Computed values

Formula, Symmetry, Case, Theory, Remark, Result
Mn2Ni4MgGa, R-3m, -, DFT (PBEsol), -, total magnetic moment per atom 1.04 μ_B/atom
ordered In0.5Al0.5N, R-3m, +1% biaxial strain in the (0001) plane, DFT (PBEsol), without LO-TO splitting, highest optical phonon frequency at Γ 594 cm⁻¹
ordered ZnS0.5Te0.5, P3m1, -, SCAN, -, mean atomic volume 23.7 Å^3/atom
lanthanum nickel silicide LaNiSi, I4_1md, -4.5% biaxial strain in the (001) plane, DFT (r2SCAN), -, out-of-plane strain normal to (001) 4.848 %
InGa5AsSb5, Cm, -, PET-OMAD-S (machine-learned potential), -, enthalpy of formation -0.13 eV/atom
intermetallic AuCuSn8, C222, -, AM05, -, calculated energy gap 0.00 eV
half-Heusler HfNiPb, -, -, DFT (PBE), -, enthalpy of formation -0.30 eV/atom
rock-salt YAs, Fm-3m, -2.25% uniaxial strain along [001], DFT (PBEsol), -, lowest q = 0 optical phonon frequency ν_opt (minus sign if imaginary) 185.9 cm⁻¹
zinc tin oxide ZnSnO2, P4mm, -, DFT (r2SCAN), doubtful: it includes the strain energy of another functional's geometry, enthalpy of formation -1.24 eV/atom
Bi1 Sb1 Se1 Te2, -, freestanding sheet, DFT (PBE), doubtful, EA 4.54 eV
ordered In0.8Al0.2P, Imm2, at 6 GPa, GLLB-SC, -, effective mass of electrons 0.14 m_e
Cs3Bi2, C2/c, -0.5% uniaxial strain along [100], MACE-MPA-0 (machine-learned potential), -, "strain energy per atom 0.055 meV per atom; σ (uniaxial, tension positive) -0.067 GPa"
Ge3Si7, Cm, -2% biaxial strain in the (100) plane, DFT (PBE), -, effective mass of electrons 0.28 m_e
ordered Hf0.5Ti0.5O2, Cm, +2% uniaxial strain along [010], PET-OMat-S (machine-learned potential), -, "strain energy per atom 3.189 meV per atom; σ (uniaxial, tension positive) 3.829 GPa"
Re1 S2 Se2 V1, P3m1, -, PBE+D3(BJ), -, ρ 7.292 g/cm^3; average distance from each atom to its closest neighbor 2.406 Å; length of lattice vector a 3.255 Å; c-axis length 11.40 Å; Re-site bond length averaged over the 6 nearest neighbours 2.451 Å
B1 Li1 S2, R3m, -, PBE+D3(BJ), -, lowest q = 0 optical phonon frequency ν_opt (minus sign if imaginary) 129.3 cm⁻¹
Si3Ge2Sn, P3m1, -2% uniaxial strain along [1-100], GFN1-xTB (tight binding), -, mean atomic volume 23.9 Å^3/atom
ordered ZnS0.75Se0.25, Pm, -0.75% uniaxial strain along [001], DFT (r2SCAN), -, longest S–neighbour distance in the first coordination sphere 2.352 Å; mean lateral strain ε_lat 0.212 %
ordered Hf0.25Ti0.75O2, P2, +1% uniaxial strain along [001], DFT (PBEsol), -, longest O–neighbour distance in the first coordination sphere 2.151 Å; mean lateral strain ε_lat -0.309 %
As2 Ga2 In1 Sb1, I-4m2, +3.6% shear strain between [110] and [001], DFT (PBEsol), -, average distance from each atom to its closest neighbor 2.529 Å; smallest first-neighbour distance of antimony 2.609 Å; longest Sb–neighbour distance in the first coordination sphere 2.634 Å
ordered HgSe0.25Te0.75, R3m, -, MACE-MPA-0+D3(BJ) (machine-learned potential), -, lowest q = 0 optical phonon frequency ν_opt (minus sign if imaginary) 18.18 cm⁻¹
ordered PbHf0.5Ti0.5O3, P4mm, -, revPBE, doubtful: it includes the strain energy of another functional's geometry, enthalpy of formation -2.25 eV/atom
barium zirconium titanium oxide Ba2Zr2Ti3O12, R-3, +1.5% uniaxial strain along [11-20], DFT (PBEsol), -, calculated smallest valence-to-conduction band gap at the same k-point 2.932 eV
AgHgN, P-6m2, -, DFT (LDA), -, lowest q = 0 optical phonon frequency ν_opt (minus sign if imaginary) 49.23 cm⁻¹